Simulation summary

According to RPBE on rescaled PBEsol geometries, the step running along the [1-10] direction on the (110) facet of Ag in Fm-3m, #225 (vicinal model: unreconstructed (7 7 -1), single-height steps, terrace width = 14.2 Å) (remark: the same calculation in r2SCAN+rVV10 missed its lab check; not converged with the slab's thickness or the k-mesh; the unreconstructed terrace may be unstable against steps) has a step energy per repeat unit along the edge of -29 meV and a step energy per unit length of -9.6 meV/Å.